a bilayer of SnSSe (S-Sn-Se from the bottom) on SnSSe (Se-Sn-S from the bottom) midway between AcB CaB and AcB AbC stacking (stacking sequence read from the bottom up, capital letters denote anions) was studied in LDA (remark: not checked against measurements), where its energy relative to AcB CaB stacking equals 26.77 meV per unit cell and its interlayer distance between facing atomic planes equals 2.864 Å.